Compound; Functional; Remark; Result
tetragonal AgAlS2(101)/tetragonal Cu2CdGeSe4(001) heterojunction; r2SCAN+rVV10 with HSE06 band edges; -; "valence-band edge of the film above that of the substrate -0.90 eV; conduction-band edge of the film above that of the substrate 1.46 eV"
I4/mmm Ba3In2O6(001) on Fm-3m ZrO2(111); r2SCAN+rVV10 with HSE06 band edges; -; "valence-band edge of the film above that of the substrate -0.14 eV; conduction-band edge of the film above that of the substrate -3.02 eV"
tetragonal CdSnAs2(101)/tetragonal ZnSnSb2(101) heterojunction; HSE06; not checked against measurements; "valence-band edge of the film above that of the substrate -0.56 eV; conduction-band edge of the film above that of the substrate -0.73 eV"
P-4m2 CdZnTe2(112) [zincblende (110)] on I-42d AgInTe2(110), fit 2; r2SCAN+rVV10 with dielectric-dependent hybrid r2SCAN band edges; not checked against measurements; "valence-band edge of the film above that of the substrate -0.27 eV; conduction-band edge of the film above that of the substrate 0.62 eV"
orthorhombic Sb2Se3(100)/trigonal Ge3N4(10-10) heterojunction; r2SCAN+rVV10 with HSE06 band edges; -; "valence-band edge of the film above that of the substrate 0.42 eV; conduction-band edge of the film above that of the substrate -2.06 eV"
orthorhombic CaSc2O4(001)/cubic LaAlO3(110) heterojunction; r2SCAN+rVV10 with HSE06 band edges; -; "valence-band edge of the film above that of the substrate 0.06 eV; conduction-band edge of the film above that of the substrate 0.38 eV"
trigonal BeF2(10-10)/orthorhombic Ca2SiO4(100) heterojunction; r2SCAN+rVV10 with HSE06 band edges; -; "valence-band edge of the film above that of the substrate -4.65 eV; conduction-band edge of the film above that of the substrate 0.49 eV"
cubic ZnTe(110)/rhombohedral CaSnO3(01-12) heterojunction; r2SCAN+rVV10 with HSE06 band edges; -; "valence-band edge of the film above that of the substrate 2.87 eV; conduction-band edge of the film above that of the substrate 0.10 eV"
tetragonal CuInTe2(001)/tetragonal SnO(001) heterojunction; r2SCAN+rVV10 with HSE06 band edges; -; "valence-band edge of the film above that of the substrate 0.16 eV; conduction-band edge of the film above that of the substrate 0.75 eV"
P-43m Cu3VS4(100) on Fm-3m MnSe(100); r2SCAN+rVV10 with HSE06 band edges; -; "valence-band edge of the film above that of the substrate -0.92 eV; conduction-band edge of the film above that of the substrate -1.12 eV"
R-3m Bi2Te2S(0001) on F-43m GaP(110); r2SCAN+rVV10 with HSE06 band edges; -; valence-band edge of the film above that of the substrate 0.02 eV
cubic CdS(111)A/trigonal Ge2As2Te5(0001) heterojunction; r2SCAN+rVV10 with HSE06 band edges; -; "valence-band edge of the film above that of the substrate -0.64 eV; conduction-band edge of the film above that of the substrate 1.02 eV"
cubic Bi12GeO20(100)/cubic Rb2PbCl6(100) heterojunction; r2SCAN+rVV10 with HSE06 band edges; -; valence-band edge of the film above that of the substrate 1.04 eV
cubic InAs(110)/tetragonal InGaAs2(100) [zincblende (110)] heterojunction; r2SCAN+rVV10 with dielectric-dependent hybrid r2SCAN band edges; not checked against measurements; "valence-band edge of the film above that of the substrate -0.03 eV; conduction-band edge of the film above that of the substrate -0.33 eV"
tetragonal InGaP2(100) [zincblende (110)]/hexagonal InN(11-20) heterojunction; r2SCAN+rVV10 with HSE06 band edges; -; "valence-band edge of the film above that of the substrate 0.52 eV; conduction-band edge of the film above that of the substrate 1.61 eV"
P-4m2 InGaAs2(112) [zincblende (110)] on Fd-3m Ge(110), fit 3; r2SCAN+rVV10 with dielectric-dependent hybrid r2SCAN band edges; not checked against measurements; "valence-band edge of the film above that of the substrate -0.47 eV; conduction-band edge of the film above that of the substrate -0.49 eV"